Crystal, Space group, Theory, Hole effective mass (harmonic mean over directions) [m_0]
Ti2Pd2AlSb, No. 122, DFT-PBEsol, 1.526